Simulation summary

## Tl<sub>3</sub>SbS<sub>3</sub> [#160]
r²SCAN with spin-orbit coupling results
r2SCAN spin splitting at the conduction band minimum: 22 meV
valence-band-edge spin splitting calculated with r²SCAN: 18 meV
ΔE<sub>valley</sub> (VBM, r2SCAN): 18 meV

## strontium mercury arsenide (Sr<sub>2</sub>HgAs<sub>2</sub>) [#36]
r²SCAN with spin-orbit coupling results
r2SCAN spin splitting at the conduction band minimum: 2 meV
α<sub>R</sub> (CBM, r2SCAN): 0.31 eV Å
proportion of conduction band edge spin polarization along one axis, r2SCAN meta-GGA: 86 %
overall single-axis fraction of the CBM spin texture (r2SCAN): 86 %
ΔE<sub>valley</sub> (VBM, r2SCAN): 0.000 meV

## silver copper iodide (AgCuI<sub>2</sub>) [#115]
r²SCAN with spin-orbit coupling results
r2SCAN spin splitting at the conduction band minimum: 0.000 meV
valence-band-edge spin splitting calculated with r²SCAN: 1 meV
energy separation between the valence-band maximum and the split-off band in r2SCAN: 0.356 eV
CBM k-linear spin-splitting strength (r2SCAN+SOC): 0.01 eV Å
r²SCAN linear spin-splitting constant α<sub>VBM</sub>: 0.07 eV Å

## wurtzite copper monoiodide [#186]
r²SCAN with spin-orbit coupling results
r2SCAN spin splitting at the conduction band minimum: 0.000 meV
valence-band-edge spin splitting calculated with r²SCAN: 0.000 meV
energy separation between the valence-band maximum and the split-off band in r2SCAN: 0.374 eV
CBM k-linear spin-splitting strength (r2SCAN+SOC): 0.03 eV Å
r²SCAN linear spin-splitting constant α<sub>VBM</sub>: 0.00 eV Å

## CaSb<sub>3</sub>O<sub>4</sub>Br<sub>3</sub> [#107]
r²SCAN with spin-orbit coupling results
r2SCAN spin splitting at the conduction band minimum: 0.000 meV
valence-band-edge spin splitting calculated with r²SCAN: 0.000 meV
CBM k-linear spin-splitting strength (r2SCAN+SOC): 0.04 eV Å
r²SCAN linear spin-splitting constant α<sub>VBM</sub>: 0.01 eV Å
ΔE<sub>valley</sub> (VBM, r2SCAN): 0.000 meV